At the r2SCAN+rVV10 level, Dy$_{2}$O$_{3}$ (space group P$\bar{3}$m1) shows a B$_{0}$ of 162 GPa. In experiments on Dy2O3 (Ia-3), the bulk modulus is 150 GPa (293 K).

According to r2SCAN, YHgHf$_{2}$N$_{2}$ (space group P6$_{3}$/mmc) has a B$_{0}$ of 163 GPa.

According to r2SCAN, Ta16CsC8P4Se8 (space group P-6m2, #187) has a B$_{0}$ of 61 GPa.

According to r2SCAN+rVV10, LiAuF6 (space group R-3) has a B$_{0}$ of 33 GPa.